compound	system	theory	remark	initial-state O 1s core-level binding energy shift relative to the O average in the defect-free film [eV]	initial-state ΔBE(O 1s) vs. the same atom without the defect [eV]
a-InGaZnO$_{4}$ obtained at a quenching rate of 270 K ps⁻¹	O atom (bonded to 2 In and 1 Zn; 3.89 Å from the defect) at interstitial H (charge +1; as a hydroxyl; nearest metals Zn at 2.2 Å, Ga at 2.4 Å, Zn at 2.6 Å, Zn at 2.7 Å and In at 2.7 Å)	DFT-r2SCAN	not checked against measurements; a learned potential made the glass; without the cell's charged background, about 0.2 eV higher per unit of positive charge; with the core hole its sign may differ	0.00	0.02